Computed values

## RbLiPa2S5 (I4/mcm)
r2SCAN results
m_e* (DOS): 10 m₀
300 K effective density of conduction-band states N_C: 8.1e+20 cm⁻³
separation between the lowest conduction band and the next one of the same spin: 0.00 eV
opposite-spin CB edge relative to the overall CB minimum: 0.02 eV
hole effective mass: 5.2 m₀
density-of-states mass m_d* for holes: 3.1 m₀